Computed values

| crystal | space group | case | method | remark | result |
|---|---|---|---|---|---|
| monoclinic hafnium dioxide | P2_1/c, No. 14 | complex formed by Ti incorporated on the Hf sublattice and an interstitial H atom, charge +1, atom: Hf with 7 O at 2.06 to 2.21 Å and 1 H at 2.46 Å, 2.5 Å from the defect | PBEsol ΔSCF on r2SCAN geometries | such values missed their lab check, which had only other elements; the frozen core may make Hf's shifts 10 to 20% too large | core-level Hf 4f binding-energy shift (relative to the perfect crystal) 0.39 eV |
| amorphous In2O3 capped with amorphous HfO2 | - | Hf atom (bonded to 8 O at 2.10 to 2.35 Å; 4.4 Å into the amorphous HfO2 from the interface) in a stack | HSE06 ΔSCF | atoms' shifts narrowly missed their lab check; one small model of the interface; the frozen core made Hf's shifts 21% too large in test molecules | core-level Hf 4f binding-energy shift (relative to the mean line inside the amorphous HfO2) 0.09 eV |
| TiN(001)/amorphous HfO2/TiN(001) with an excess of 5.2 O atoms nm⁻² | - | Hf atom (bonded to 5 O at 1.99 to 2.09 Å; 3.5 Å into the amorphous HfO2 from the electrode's outer plane) in a stack | PBEsol ΔSCF on r2SCAN geometries | atoms' shifts narrowly missed their lab check; one small model of the interface; the stack has a lower, rebuilt form; the shift's zero is unsure by a few tenths of an eV; the frozen core made Hf's shifts 21% too large in test molecules | core-level Hf 4f binding-energy shift (relative to the mean line 3 to 5.5 Å from the metal in the amorphous HfO2) 0.04 eV; initial-state part of the Hf 4f shift (relative to the mean line 3 to 5.5 Å from the metal in the amorphous HfO2) 0.04 eV; final-state (screening) part of the Hf 4f shift (relative to the mean line 3 to 5.5 Å from the metal in the amorphous HfO2) 0.00 eV |
| orthorhombic HfO2(100) film on an amorphous Al2O3 substrate | - | Hf atom (bonded to 7 O at 1.95 to 2.81 Å; 1.2 Å into the orthorhombic HfO2 from the interface) in a stack | PBEsol ΔSCF on HSE06 geometries | atoms' shifts narrowly missed their lab check; one small model of the interface; the frozen core made Hf's shifts 21% too large in test molecules | core-level Hf 4f binding-energy shift (relative to the mean line inside the orthorhombic HfO2) -0.13 eV; initial-state part of the Hf 4f shift (relative to the mean line inside the orthorhombic HfO2) -0.22 eV; final-state (screening) part of the Hf 4f shift (relative to the mean line inside the orthorhombic HfO2) 0.09 eV |
| interface model of monoclinic HfO2(001) on a-SiO2 | - | Hf atom (bonded to 6 O at 2.00 to 2.18 Å; 2.5 Å from the defect's centre; 1.6 Å into the monoclinic HfO2 from the interface) at an O vacancy (charge 0; 0.2 Å into the monoclinic HfO2 from the interface) in a stack | r2SCAN ΔSCF on HSE06 geometries | atoms' shifts narrowly missed their lab check; one small model of the interface; the frozen core made Hf's shifts 21% too large in test molecules | core-level Hf 4f binding-energy shift (relative to the mean line inside the monoclinic HfO2 without the defect) -0.06 eV |
| orthorhombic Hf0.5Zr0.5O2(100) film on an amorphous SiO2 substrate | - | Hf atom (bonded to 5 O at 1.94 to 2.32 Å and 1 Zr at 3.38 Å; 1.8 Å from the defect's centre; 1.5 Å into the orthorhombic Hf0.5Zr0.5O2 from the interface) at an O vacancy (charge -2; 1.8 Å into the orthorhombic Hf0.5Zr0.5O2 from the interface) in a stack | HSE06 ΔSCF | atoms' shifts narrowly missed their lab check; one small model of the interface; the alloy is an ordered stand-in; the frozen core made Hf's shifts 21% too large in test molecules | core-level Hf 4f binding-energy shift (relative to the same atom without the defect) -2.03 eV |
| a-HfO2/ML-MoS2 | - | Hf atom (bonded to 7 O at 2.03 to 2.30 Å; 2.3 Å into the amorphous HfO2 from the interface) in a stack | HSE06 ΔSCF on HSE06+D3(BJ) geometries | atoms' shifts narrowly missed their lab check; one small model of the interface; the frozen core made Hf's shifts 21% too large in test molecules | core-level Hf 4f binding-energy shift (relative to the mean line inside the amorphous HfO2) 0.08 eV |
| monoclinic hafnium zirconate | Pc, No. 7 | complex formed by an O vacancy and an interstitial H atom, polar orthorhombic phase, Hf and Zr in alternate (001) planes, charge +1, on the O site with 2 Hf at 2.04 to 2.14 Å and 1 Zr at 2.17 Å, atom: Hf with 1 H at 2.10 Å and 6 O at 2.10 to 2.20 Å, 2.1 Å from the defect | HSE06 ΔSCF on r2SCAN geometries | such values missed their lab check, which had only other elements; the H fills the vacancy; the frozen core may make Hf's shifts 10 to 20% too large | core-level Hf 4f binding-energy shift (relative to the perfect crystal) 0.32 eV |
| aluminum-doped HfO2/SiO2 on (001) silicon | - | Hf atom (bonded to 8 O at 2.07 to 2.50 Å; 4.8 Å into the amorphous HfO2 from the SiO2/HfO2 interface nearest the channel's lower face) in a stack | r2SCAN ΔSCF on HSE06 geometries | atoms' shifts narrowly missed their lab check; one small model of the interface; a final state kept from drawing electrons into an empty level; the frozen core made Hf's shifts 21% too large in test molecules | core-level Hf 4f binding-energy shift (relative to the mean line inside the amorphous HfO2) 0.20 eV |
| amorphous In3GaZn2O8 capped with amorphous HfO2 | - | Hf atom (bonded to 6 O at 1.99 to 2.25 Å; 2.4 Å from the defect's centre; 0.5 Å into the amorphous HfO2 from the interface) at an O vacancy (charge 0; 1.6 Å into the amorphous In3GaZn2O8 from the interface) in a stack | PBEsol ΔSCF on HSE06 geometries | atoms' shifts narrowly missed their lab check; one small model of the interface; the frozen core made Hf's shifts 21% too large in test molecules | core-level Hf 4f binding-energy shift (relative to the mean line inside the amorphous HfO2 without the defect) 0.10 eV; initial-state part of the Hf 4f shift (relative to the mean line inside the amorphous HfO2 without the defect) 0.40 eV; final-state (screening) part of the Hf 4f shift (relative to the mean line inside the amorphous HfO2 without the defect) -0.30 eV |
| amorphous HfO2 sandwiched between two Ru(0001) electrodes | - | Hf atom (bonded to 7 O at 2.01 to 2.30 Å; 5.2 Å into the amorphous HfO2 from the electrode's outer plane) in a stack | LAK ΔSCF on r2SCAN geometries | atoms' shifts narrowly missed their lab check; one small model of the interface; the stack has a lower, rebuilt form; the shift's zero is unsure by a few tenths of an eV; the frozen core made Hf's shifts 21% too large in test molecules | core-level Hf 4f binding-energy shift (relative to the mean line 3 to 5.5 Å from the metal in the amorphous HfO2) -0.38 eV |
| amorphous HfO2 capped with amorphous La2O3 | - | Hf atom (bonded to 7 O at 1.94 to 2.76 Å; 0.8 Å into the amorphous HfO2 from the interface) in a stack | PBEsol ΔSCF on HSE06 geometries | atoms' shifts narrowly missed their lab check; one small model of the interface; the frozen core made Hf's shifts 21% too large in test molecules | core-level Hf 4f binding-energy shift (relative to the mean line inside the amorphous HfO2) -0.30 eV; initial-state part of the Hf 4f shift (relative to the mean line inside the amorphous HfO2) -0.28 eV; final-state (screening) part of the Hf 4f shift (relative to the mean line inside the amorphous HfO2) -0.02 eV |